Calculated properties

| Compound | Case | Functional | Remark | ΔΔE_ads vs. clean surface (positive = weaker binding) [eV] |
|---|---|---|---|---|
| CH2 on Ru(0001) in the presence of preadsorbed EtCp (1.9 ligands/nm²) | surface cell area 1.59 nm² | RPBE//rev-vdW-DF2 | the same calculation in rev-vdW-DF2 missed its lab check on clean surfaces; the clean surface's cell may differ in width | 0.23 |
| NH3 on C6H6-precovered Mo(110) (1.1 C6H6/nm²) | surface cell area 1.75 nm² | RPBE//rev-vdW-DF2 | the same calculation in rev-vdW-DF2 missed its lab check on clean surfaces; the clean surface's cell may differ in width | 0.11 |